Relaxed structures from a DFT study of rock-salt MgO with 1 Sc for Mg and 1 Li for Mg in 16 formula units; lowest arrangement found, stress-free

They can include metastable forms, forms that only their symmetry keeps from distorting, and reference structures, such as a clean host or a free molecule. Many lattices were held, and may come from another functional. Learned potentials proposed many of the starting structures, and made any amorphous part.

A crystal, started in the rock salt structure (LiMg14ScO16), loosely relaxed in PBEsol with the lattice free:
{"group": "Fmm2", "cell": {"a": 8.455, "b": 11.932, "c": 11.929}, "sites": [["Li", "4a", 0, 0, 0.7396], ["Mg", "4a", 0, 0, 0.2468], ["Mg", "4a", 0, 0, 0.4972], ["Mg", "8c", 0, 0.2474, 0.4946], ["Mg", "8c", 0, 0.2475, 0.7442], ["Mg", "16e", 0.2447, 0.1248, 0.6221], ["Mg", "16e", 0.2487, 0.1253, 0.3668], ["O", "8b", 0.25, 0.25, 0.2445], ["O", "8b", 0.25, 0.25, 0.4944], ["O", "8c", 0, 0.1243, 0.1186], ["O", "8c", 0, 0.1252, 0.3695], ["O", "8c", 0, 0.1274, 0.8731], ["O", "8c", 0, 0.1274, 0.6171], ["O", "8d", 0.2437, 0, 0.2445], ["O", "8d", 0.2491, 0, 0.9942], ["Sc", "4a", 0, 0, 0.9909]]}

A crystal, started in the rock salt structure (LiMg14ScO16), relaxed in PBEsol with the lattice free:
{"group": "I4/mmm", "cell": {"a": 8.44, "c": 8.46}, "sites": [["Li", "2b", 0, 0, 0.5], ["Mg", "4c", 0, 0.5, 0], ["Mg", "8h", 0.2445, 0.2445, 0.5], ["Mg", "16n", 0, 0.2505, 0.2556], ["O", "4d", 0, 0.5, 0.25], ["O", "4e", 0, 0, 0.2448], ["O", "8f", 0.25, 0.25, 0.25], ["O", "8i", 0, 0.2487, 0], ["O", "8j", 0, 0.2564, 0.5], ["Sc", "2a", 0, 0, 0]]}

A crystal, started in the rock salt structure (LiMg14ScO16), relaxed in r2SCAN+rVV10 with the lattice free:
{"group": "I4/mmm", "cell": {"a": 8.4, "c": 8.417}, "sites": [["Li", "2b", 0, 0, 0.5], ["Mg", "4c", 0, 0.5, 0], ["Mg", "8h", 0.2443, 0.2443, 0.5], ["Mg", "16n", 0, 0.2507, 0.2558], ["O", "4d", 0, 0.5, 0.25], ["O", "4e", 0, 0, 0.2458], ["O", "8f", 0.25, 0.25, 0.25], ["O", "8i", 0, 0.2496, 0], ["O", "8j", 0, 0.2564, 0.5], ["Sc", "2a", 0, 0, 0]]}

A crystal, started in the rock salt structure (LiMg14ScO16), relaxed in LDA with the lattice free:
{"group": "I4/mmm", "cell": {"a": 8.343, "c": 8.36}, "sites": [["Li", "2b", 0, 0, 0.5], ["Mg", "4c", 0, 0.5, 0], ["Mg", "8h", 0.2444, 0.2444, 0.5], ["Mg", "16n", 0, 0.2505, 0.2556], ["O", "4d", 0, 0.5, 0.25], ["O", "4e", 0, 0, 0.2456], ["O", "8f", 0.25, 0.25, 0.25], ["O", "8i", 0, 0.2492, 0], ["O", "8j", 0, 0.2561, 0.5], ["Sc", "2a", 0, 0, 0]]}
